First-principles data

We ran r2SCAN+rVV10 on a single Fe adatom at a densely packed step edge of Cu(100) (remark: this method missed its lab check on metal adatoms) and found that its E_ads(step foot) relative to the gas-phase atom (negative = exothermic) is -3.703 eV.